a-SiO2 with an OH site density of 4.1 sites/nm², reaction O-H* + Ru(tmm)(CO)3 → O-Ru(CO)3(tmm·H)* (Ru(tmm)(CO)3 = tricarbonyl(trimethylenemethane)ruthenium) at a full inhibitor layer of (3-aminopropyl)triethoxysilane (bound by APTES + H* → SiC7H18NO2* + C2H6O; 1.4 per nm²), 1.45 nm² of surface per supercell; r²SCAN+rVV10 (remark: an unconfirmed saddle; one patch of a glass that a learned potential made; the slab has a lower form); interatomic distance between the reacting hydrogen and carbon atoms at the transition state: 1.22 Å; interatomic distance between the reacting ruthenium and oxygen atoms at the transition state: 3.19 Å; interatomic distance between the reacting oxygen and hydrogen atoms at the transition state: 1.62 Å; interatomic distance between the reacting ruthenium and carbon atoms at the transition state: 2.41 Å